First-principles data

We ran DFT-PBE on GaAl2N3 (space group Cm, #8) (+1.2% isotropic strain within the (001) plane) and found that its a-axis length is 11.72 Å, its length of lattice vector b is 3.197 Å, its c lattice constant is 7.423 Å, its mass density is 4.100 g/cm³, its nearest-neighbor distance averaged over all atoms is 1.920 Å and its minimum distance from Ga to its nearest neighbors is 1.968 Å.
When HfZrO4 (space group P-4m2, #115) (uniaxial strain ∥ [001]: +3%) is calculated with DFT-PBE, the calculated band-gap energy is 4.34 eV.